amorphous Al2O3 with 7.2 OH per nm², reaction [C8H17S]* + Mo(CO)6 → [C8H17S]Mo(CO)5* + CO at a full inhibitor layer of 1-octanethiol (bound by OctSH + OH* → C8H17S* + H2O; 4.5 per nm²), 1.11 nm² cell, gas at 10 Pa by transition-state theory on r2SCAN+rVV10 (remark: not checked against measurements; a higher saddle may lie on the way; an unconfirmed saddle; one patch of a glass that a learned potential made; the separated products may be too high; the slab has a lower form; with estimated vibrations) → log10 of the net rate per site in s⁻¹, ignoring competing reactions (150 °C) -25.5, log10 of the net rate per site in s⁻¹, ignoring competing reactions (250 °C) -20.7, log10 of the net rate per site in s⁻¹, ignoring competing reactions (350 °C) -17.4
IGZO (InGaZnO$_{4}$) (space group P2/m), hydrogen interstitial defect paired with a native oxygen interstitial ($\mathrm{H_{i}}$–$\mathrm{O_{i}}$), Ga and Zn ordered in rows, charge 0, spin 1/2, about C1 symmetry, nucleus: O with 1 Ga at 1.82 Å and 2 Zn at 2.05 to 2.20 Å, with the most spin by r2SCAN on HSE06 geometries (remark: this charge is never the stable one) → quadrupole coupling eQVzz/h of ¹⁷O -8.58 MHz, net spin on the atom (in its Voronoi cell) 0.591 electrons